formula, system, functional, remark, result
short-circuited W(110)/HfO2(001)/W(110) capacitor with a polar Pca2_1 film, "8 cation planes thick, bcc W strained to fit the film, abrupt single-domain model, polarization counted from cubic fluorite, with 1/2 O added and 1/2 H added for each outermost cation at its top interface, polarized away from the top interface, planes counted from the interface that the polarization points away from", r2SCAN+rVV10, not checked against measurements, mean cation Bader charge in cation plane 7 2.65 e; mean cation Bader charge in cation plane 8 2.29 e
pre-reaction adduct of Mo(N(CH3)2)4 and N2H4 on the gas-phase protolysis path yielding Mo(N(CH3)2)3(NH2NH) + HN(CH3)2, in the singlet electronic state, PBE0-D3(BJ)//ωB97X-D3(BJ), not checked against measurements, enthalpy at 298 K relative to the separated reactants -15.0 kJ/mol